Simulation summary

* CsFe2O4 (P-62c): DFT (r2SCAN) ρ 4.03 g/cm^3, signed distance to the hull of all other phases (positive above) 42 meV per atom, atomization energy per atom 4.67 eV per atom
* HfTi2O6 (P42/mnm): r2SCAN+rVV10 ρ 6.20 g/cm^3, signed distance to the hull of all other phases (positive above) 42 meV per atom, atomization energy per atom 7.23 eV per atom
* alpha-palladous chloride: optB86b-vdW calculated lowest direct bandgap 1.14 eV
* anticotunnite dilithium oxide: DFT (PBE) ΔHf -1.75 eV per atom; vs measured: Li2O (Fm-3m): formation enthalpy -599 kJ/mol (298 K)
* Sr2Mn3NiAs4 (C2/m): DFT (r2SCAN) net magnetization 0.00 μ_B/atom
* Ba2MnTcO6 (P63mc): DFT (r2SCAN) ρ 6.52 g/cm^3, signed distance to the hull of all other phases (positive above) 18 meV per atom, atomization energy per atom 5.56 eV per atom
* MnCo2Pt (I4/mmm): DFT (r2SCAN) net magnetization 2.04 μ_B/atom
* AlCrVO7 (P-1), element: Li: DFT (r2SCAN) average voltage V_ave on Li uptake 3.05 V, interstitial lithium storage capacity 108 mAh/g
* RbNa2BO3 (Pmmn): DFT (r2SCAN) ρ 3.32 g/cm^3, signed distance to the hull of all other phases (positive above) -31 meV per atom, atomization energy per atom 4.66 eV per atom
* K5TlP2S (Imm2): DFT (r2SCAN) ρ 2.42 g/cm^3, signed distance to the hull of all other phases (positive above) 76 meV per atom, atomization energy per atom 2.43 eV per atom
* K2Y4Cu4Se9 (C2/m): r2SCAN+rVV10 ρ 5.21 g/cm^3, signed distance to the hull of all other phases (positive above) 6 meV per atom, atomization energy per atom 4.67 eV per atom
* Ca2NiUO6 (R3): r2SCAN+U atomic volume 13.0 Å³/atom